DFT results

Formula & Symmetry & Functional & Electronic DOS at the Fermi energy [per eV per atom] \\
\hline
CoPd$_{2}$Te$_{4}$ & C2/m & DFT-r2SCAN & 0.58 \\
rhombohedral Ba4 Mn3 O12 Y1 & R-3m & r²SCAN+U & 0.55 \\